Calculated properties

Calculations on a Zn atom (bonded to 4 O at 1.91 to 2.09 Å) in amorphous Ga-Zn oxide (Ga:Zn = 1:2) (defect-free, quenched sample 5) with r²SCAN with semicore states (remark: such values missed their lab check; a learned potential made the glass) yield a quadrupole coupling C_Q of ⁶⁷Zn of -14.8 MHz.
With r²SCAN, we obtain for InSb (F-43m) with Hg on 3.12% of the In sites (4.5×10²⁰ cm⁻³) (periodic array of neutral dopants, at the undoped r2SCAN+rVV10 lattice) (remark: not checked against measurements) a change from spin-orbit coupling in the Fermi level's depth in the band (undoped host with as many holes in rigid bands) of 0.161 eV.
Calculations on an In atom (bonded to 6 O at 2.10 to 2.41 Å) in amorphous phase of In-Ga-Zn-O with 10:1:1 cation stoichiometry (quenched structure 5, no defects) with r²SCAN with semicore states (remark: such values missed their lab check, which had only other elements; a learned potential made the glass) yield a quadrupole coupling C_Q of ¹¹⁵In of 248 MHz.
With optB86b-vdW on r²SCAN geometries, we obtain for Cr diffusion by exchange with a vacancy in cubic ZrC (Fm3̄m) (on the Zr sublattice, in a pair with one Zr vacancy) (remark: not checked against measurements) a solute-vacancy binding energy (positive if they attract) of 1.56 eV.
With HSE, we obtain for interstitial In near the a-HfO₂/a-InGaZn₄O₇ interface (2.7 Å into the amorphous HfO2 from interface 1, bonded to 5 O at charge +3, bonded to 2 Hf + 3 O at charge +1) (remark: one site in one model) a net spin moment (charge state +1) of 0.00 μB, a length of the In atom's shortest bond, to O (charge state +1) of 2.134 Å and an intrinsic atomic orbital (IAO) charge of the In atom (charge state +1) of 0.42 e.
Calculations on the etch step (*Si)SiCl3 + *Ge-Cl → *Si-*Ge + SiCl4(g), where the two that stay were already bonded before the step (SiCl4 leaving, with a neighbour's Cl; once the site has reacted with 2 Cl2) on Si₀.₅Ge₀.₅(100)-(2×1):Cl (one Cl per dimer atom) (site: Si, initial bonds (Å): Cl 2.05, Cl 2.05, Cl 2.06, Si 2.46, bond broken: 2.46 Å, cell area: 1.22 nm²) with transition-state theory on rev-vdW-DF2//r²SCAN+rVV10 (remark: r2SCAN+rVV10 missed its lab check on barriers; includes the strain of a crowded layer; one random arrangement of the alloy) yield a log10 of the rate constant of crossing the barrier in s⁻¹ (25 °C) of 3.7, a log10 of the rate constant of crossing the barrier in s⁻¹ (250 °C) of 8.1 and a log10 of the rate constant of crossing the barrier in s⁻¹ (600 °C) of 10.4.
With GGA-PBEsol, we obtain for Si at the Ir(111)/TaN(0001) coincidence interface with N-terminated WC-type TaN (solute coverage 1 atom per 1.02 nm², 16:13 coincidence cell, 13.9° rotation, TaN strained 2.7% and 2.7%) (remark: the same calculation in r2SCAN missed its lab check; an idealized interface, with no sites tried inside the TaN; the fracture surfaces are metastable) a Rice-Wang change in the work of separation per solute atom (negative if embrittling) (solute on the Ir fracture surface) of -0.03 eV.
With LAK on r²SCAN geometries, we obtain for Sn-doped InAs (F-43m, 6.25% of As sites substituted, 1.1×10²¹ cm⁻³) (periodically repeated neutral impurity, at the pure host's r2SCAN+rVV10 lattice constants, SOC not included) (remark: not checked against measurements) a Fermi level below the valence band edge (undoped host with as many holes in jellium) of 0.271 eV.
With DD-PBE0 on HSE06 geometries, we obtain for a Si-on-C antisite defect adjacent to an interstitial F atom in 4H-SiC (4H polytype, charge 0, spin 1/2, on the hexagonal site of C, about Cs symmetry, nucleus: Si with 3 C at 1.84 to 1.86 Å and 1 Si at 2.24 Å, 2.24 Å from the atom with the most spin) (remark: this charge is never the stable one; the isotropic part lacks core polarization) an isotropic ²⁹Si hyperfine coupling a of -90.3 MHz and an axial ²⁹Si hyperfine coupling b (A∥ = a + 2b) of -36.1 MHz.
With ωB97M-V//ωB97X-D3(BJ), we obtain for the gas-phase dissociation VPhCl3⁻ → VCl3 + Ph⁻ (remark: not checked against measurements; far from the other functionals) a dissociation energy at 0 K of 4.65 eV.
With RPBE//rev-vdW-DF2, we obtain for the reaction Si3H8* → SiH3SiHSiH3* + H* on Si-terminated tetragonal MoSi2(112) precovered with 3.6 (Cp) per nm² (1.65 nm² cell) (remark: the barrier may be too high, as the path starts above the reactants' lowest state; the layer rearranges into a higher form than its reference, and a lower one may exist; the search may have missed a lower arrangement of the layer) an energy of the transition state relative to the gas-phase reactant of 2.63 eV.
Calculations on gaseous SnH3(SiMe3) (name: trihydrido(trimethylsilyl)tin) with binary-encounter-Bethe (BEB) theory on G0W0 levels//ωB97X-D3(BJ) (remark: not checked against measurements) yield a total electron-impact ionization cross section at 70 eV of 18.7 Å², a total electron-impact ionization cross section at 100 eV of 17.6 Å², a total electron-impact ionization cross section at 200 eV of 13.2 Å², a total electron-impact ionization cross section at 500 eV of 7.42 Å² and a total electron-impact ionization cross section at 1000 eV of 4.42 Å².
Calculations on Ge-site Pt impurity at the 90-degree Shockley partial dislocation in cubic Ge (Fd3̄m) (Burgers vector 1/6⟨112⟩, line along ⟨110⟩, glide plane (111), core structure: glide set, with the double-period reconstruction, one defect per 16.1 Å of line) with r²SCAN (remark: this method missed its lab check in Si) yield a binding energy to the dislocation (positive if they attract, Fermi level at mid-gap, charge -2 at the core and 0 in the bulk) of 0.86 eV, a binding energy to the dislocation (positive if they attract, charge 0) of 0.85 eV and a binding energy to the dislocation (positive if they attract, charge -1) of 1.04 eV.
With HSE06 on r²SCAN geometries, we obtain for the recoil ejection of O from the surface of fluorinated m-HfO₂ (001) bearing 7.6 bridge-bonded F per nm² (kicked atom O (2 O-Hf bonds to the surface, height 0.21 Å below the highest atom), launched at 50° to the outward surface normal, azimuth random among open directions, cell area 1.06 nm², 0 K) (remark: not checked against measurements) a frozen-atom removal energy (to take neutral O far away with every atom frozen) of 9.47 eV.
With r²SCAN, we obtain for glide on (0001) with slip vector 1/3[112̄0] in hexagonal CoSn (P6/mmm) (d = 2.10 Å between the atomic planes on either side of the cut) (remark: not checked against measurements) a greatest restoring stress (relaxed only along the normal) of 11.73 GPa.
Calculations on a surface Zr atom (bonded to 6 O, and to N of the adsorbate; 1.3 Å below the adsorbate-free surface's top heavy atom) beside the adsorbed product of the step O-H* + O-Zr(C5H5)(NMe2)2* → (O)2Zr(C5H5)(NMe2)* + HNMe2 (earlier: ZrCp(NMe2)3 binds at O-H and loses NMe2 as HNMe2) on hydroxyl-covered monoclinic ZrO₂(1̄11) with a bridging OH density of 4.5 × 10¹⁴ cm⁻² (surface concentration Γ = 0.75 nm⁻²) with r²SCAN on r²SCAN+rVV10 geometries (remark: the product may have lower forms) yield a Bader charge of Zr (ground state) of 2.63 e and a Bader charge of Zr (with the core hole, counting its charge) of 2.65 e.